Computed values

Calculations on Co3Ti4 in P6_3/m with r2SCAN yield a length of lattice vector a of 7.236 Å, a c of 4.194 Å, a ρ_calc of 6.432 g cm⁻³, an average nearest-neighbour interatomic distance of 2.366 Å and a shortest nearest-neighbor distance of 2.328 Å.
With PBEsol, we obtain for Ca substituting for Y (next to 1 Sn, 6 Y and 7 Zn) in Y4Zn3Sn in R-3m (1 in 16) a length of lattice vector a of 5.041 Å, a c of 24.93 Å, an average distance from the dopant site to its 14 nearest neighbors of 3.277 Å and a volume change per atom of 0.278 %.
Calculations on a Si atom occupying an Al lattice site (next to 3 As and 1 Sb) in Al3In4As4Sb3 in Cm (substitution level 1/9) with r2SCAN yield a length of lattice vector a of 7.514 Å, a lattice constant b of 4.339 Å, a c of 24.89 Å and a volume change per atom of 0.068 %.
Calculations on SiSbTe3 in Cm with rev-vdW-DF2 yield a length of lattice vector a of 7.048 Å, a lattice constant b of 4.068 Å, a c of 10.39 Å, a ρ_calc of 6.095 g cm⁻³, an average nearest-neighbour interatomic distance of 2.897 Å and an average distance d_avg from Si to the 6 nearest atoms of 2.861 Å.
Calculations on a Li atom occupying a Zn lattice site in Zn3PbS4 in P-43m (substitution level 1/12) with r2SCAN yield a length of lattice vector a of 5.684 Å, an average distance from the dopant site to its 4 nearest neighbors of 2.500 Å and a volume change per atom of -0.446 %.
With r2SCAN, we obtain for PdCo3 in I4/mmm a length of lattice vector a of 3.655 Å, a c of 7.196 Å, a ρ_calc of 9.783 g cm⁻³, an average nearest-neighbour interatomic distance of 2.564 Å and a shortest nearest-neighbor distance of 2.564 Å.
Calculations on CuAuSi in F-43m with r2SCAN yield a length of lattice vector a of 5.746 Å.
With r2SCAN, we obtain for a Cl atom occupying a N lattice site (site 4 of 7) in V2Nb3Ta2N7 in P3m1 (4.76% Cl substitution) a length of lattice vector a of 2.921 Å, a c of 19.83 Å, an average distance from the dopant site to its 6 nearest neighbors of 2.330 Å and a volume change per atom of 2.167 %.